We ran r²SCAN+SOC on a two-dimensional crystal of ordered MoTe1.5S0.5 and found that its calculated band gap is 1.03 eV. We ran DFT (r2SCAN) on ordered Sn0.5Ge0.5O2 (space group P2/c) and found that its calculated band gap is 2.42 eV. When TiMo2SnS8 (space group C2/m) (uniaxially strained by +2.25% along [100]) is calculated with DFT (PBEsol), the longest distance from Mo to its first shell of neighbours is 2.413 Å and the mean transverse strain is -0.415 %. When CsTlAs2F12 (space group P-1) (-3.6% biaxial strain in the (001) plane, other dimensions held) is calculated with DFT (PBE), the calculated band gap is 4.50 eV. When L10 MnPd is calculated with DFT (PBEsol), the density of states within about 0.4 eV of the Fermi level is 0.492 states/eV per atom and the largest spin moment on one atom is 3.673 μB. In the lab, MnPd (CuAuI type, P4/mmm) shows an ordered moment of 4.4 μB (for Mn, 298 K, neutron diffraction). When ordered WS1.25Se0.75 (space group P1) is calculated with DFT-LDA (remark: doubtful: it includes the strain energy of another functional's geometry), the formation energy is -0.87 eV/atom. When ordered In0.25Ga0.75S (space group P3m1) is calculated with HSE06@PBE, the calculated smallest direct gap is 2.180 eV. We ran DFT (PBE) on CoMg5O6 (space group P3m1) and found that its formation energy is -2.29 eV/atom.